Simulation summary

## amorphous HfO2 film surface with an areal OH density of 6.7/nm², HfCl4 adsorbed on a full inhibitor layer of butanoic acid (bound by nPrCOOH + OH* → C4H7O2* + H2O; 5.0 per nm²), 1.19 nm² cell, gas at 10 Pa
transition-state theory on r²SCAN+rVV10 results
remark: not checked against measurements; one patch of a glass that a learned potential made; with estimated vibrations
base-10 logarithm of the equilibrium fractional coverage of the intact adsorbate at 250 °C, without reactions: -9.0